Computed values

- Zr3S4Se2 in P-3m1, P substituting for Se, 1 in 14: PET-OMAD-S+D3(BJ) (machine-learned potential) substitutional energy 2.0 eV
- BiAuCa in Cmc2₁, #36, Pb at the Au position (Pb_Au), 1 in every 8 substituted: r2SCAN substitutional energy 2.0 eV
- Rh₅MnSc₂B₂ in P4/mbm, #127, Cr at the Mn position (Cr_Mn), 1 in every 4 substituted: r2SCAN+rVV10 (remark: not the ground state) substitutional energy 1.1 eV
- Ba2Pd6BAs in R-3m, P substituting for B, 1 in 4: PBEsol substitutional energy -1.1 eV